MS-B86bl run on Ce-Fe-Zn compound CeFe₂Zn₃ (P6/mmm) (remark: doubtful: it includes the strain energy of another functional's geometry) finished: formation energy = -0.07 eV per atom
DFT-PBEsol run on Co-Zn-Cd-Sn compound Co₂Zn₂CdSn (Amm2) finished: formation energy = -0.01 eV per atom
PET-OMat-S (machine-learned potential) run on Fe2ZrGe2 (I4/mmm) finished: formation energy = -0.34 eV per atom
DFT-PBEsol run on La2Cu3Sn6 (I4mm) finished: formation energy = -0.45 eV per atom
LAK run on Co2PtAl4 (R-3m) (remark: doubtful: it includes the strain energy of another functional's geometry) finished: formation energy = -0.49 eV per atom
RPA@r2SCAN run on Ti3NbFe2 (P4/mmm) finished: formation energy = -0.20 eV per atom
rev-vdW-DF2 run on La₂SbBr₂ (P-3m1) finished: formation energy = -1.79 eV per atom
DFT-r2SCAN run on Rb2Sb2TeSe3 (P1) finished: formation energy = -0.76 eV per atom
vdW-DF-cx run on CaCoCu₄O₆ (calcium cobalt copper oxide) (Pmm2) (remark: doubtful: it includes the strain energy of another functional's geometry) finished: formation energy = -1.07 eV per atom
mBEEF run on YAlB2O6 (R-3) finished: formation energy = -3.21 eV per atom
LAK run on Mg-Mn-Rh compound MgMnRh₂ (Fm-3m) (remark: not the ground state) finished: formation energy = -0.49 eV per atom
DFT-PBEsol run on La-Ag-Hg compound La₂AgHg (Fm-3m) finished: formation energy = -0.38 eV per atom
DFT (LDA) run on Ga6AlAsSb6 (Imm2) (remark: doubtful: it includes the strain energy of another functional's geometry) finished: formation energy = -0.18 eV per atom
SOGGA run on MgTa₂S₄ (magnesium tantalum sulfide) (Pnnm) finished: formation energy = -1.29 eV per atom
rev-vdW-DF2 run on Pt₅S₂Se₄Te₄ (P3m1) finished: formation energy = -0.35 eV per atom
DFT-r2SCAN run on Ag₈SiGe₃S₁₂ (P1) finished: formation energy = -0.34 eV per atom
SevenNet-0 (machine-learned potential) run on La-Ir-Al compound LaIrAl₆ (P4/mmm) finished: formation energy = -0.55 eV per atom
DFT-HSE06 run on LiAcFeH₆ (lithium actinium iron hydride) (P3m1) finished: formation energy = -0.41 eV per atom
DFT (LDA) run on Ni-Au-Sn compound Ni₃Au₃Sn₂ (Pm) (remark: doubtful: it includes the strain energy of another functional's geometry) finished: formation energy = -0.06 eV per atom
DFT-r2SCAN run on BaAgAsS4 (I-4) finished: formation energy = -0.78 eV per atom
TM run on Al₂B₆N₅P₃ (P3m1) (remark: doubtful: it includes the strain energy of another functional's geometry) finished: formation energy = -0.51 eV per atom
DFT-PBEsol run on CdZn₂O₃ (cadmium zinc oxide) (P3m1) finished: formation energy = -1.29 eV per atom
DFT (LDA) run on Nb-V-Pt compound Nb₂VPt (P4₂/mmc), spins ferromagnetic (remark: doubtful: it includes the strain energy of another functional's geometry) finished: formation energy = -0.36 eV per atom
SCAN run on BeCdHgSe₃ (beryllium cadmium mercury selenide) (P3m1) (remark: doubtful: it includes the strain energy of another functional's geometry) finished: formation energy = -0.51 eV per atom
SevenNet-l3i5 (machine-learned potential) run on TaSn₃S₅Te₃ (P3m1) (remark: doubtful: it includes the strain energy of another functional's geometry) finished: formation energy = -0.28 eV per atom
r2SCAN-L run on AgInSiSe4 (I-4) finished: formation energy = -0.49 eV per atom
DFT-PBEsol run on Hg₄CdSe₄Te (Imm2) finished: formation energy = -0.24 eV per atom
MACE-MPA-0 (machine-learned potential) run on BaVMnP₂ (barium vanadium manganese phosphide) (F222) (remark: not the ground state) finished: formation energy = -0.80 eV per atom
WC run on Y-Pd-In compound Y₆PdIn₂ (P-62m) (remark: doubtful: it includes the strain energy of another functional's geometry) finished: formation energy = -0.46 eV per atom
DFT-HSE06 run on NaAg2AlBr6 (Fm-3m) finished: formation energy = -0.79 eV per atom
DFT-PBEsol run on spinel Ni₂GeO₄ finished: formation energy = -1.12 eV per atom
rev-vdW-DF2 run on HfZrV₂N₄ (hafnium zirconium vanadium nitride) (P3m1) finished: formation energy = -1.07 eV per atom